With LAK on r²SCAN geometries, we obtain for a Zn atom (bonded to 4 O; 3.07 Å from the defect) at an O vacancy holding two H (charge 0; as two H on metals; the missing O was bonded to 1 In, 1 Ga and 1 Zn; nearest metals Ga at 2.0 Å, Zn at 2.2 Å, In at 2.2 Å, Ga at 3.0 Å and Zn at 3.7 Å) in InGaZnO4 (amorphous, low density, 4.75 g/cm³) (remark: such values missed their lab check; a learned potential made the glass) a C_Q(⁶⁷Zn) of 29.0 MHz.